formula	system	functional	remark	result
amorphous phase of TiSi₂O₆	one H2 molecule, at the bottleneck of one simulation cell, within a ring of 2 Ti, 4 Si and 6 O, centered 1.94 Å from the nearest atom of the unperturbed glass, shortest contact H···O 2.26 Å	rev-vdW-DF2 on r²SCAN+rVV10 geometries	not checked against measurements; a learned potential made the glass; counted from a lower form of the glass	diffusion activation energy ED (maximum along the most favourable pathway through the glass, measured from the most stable site) 0.54 eV
amorphous phase of InGaZnO₄	one H2 molecule	PBE0-D3(BJ) on r²SCAN+rVV10 geometries	not checked against measurements; a learned potential made the glass; for the intact gas, which may also react with the glass; in some cells the energy may include a settling of the glass, or a lower path may be missing, or the gas reacts beyond the saddle	overall diffusion barrier along the optimal minimum-energy path (MEP) through the glass, referenced to the lowest-energy site (5-cell median) 1.59 eV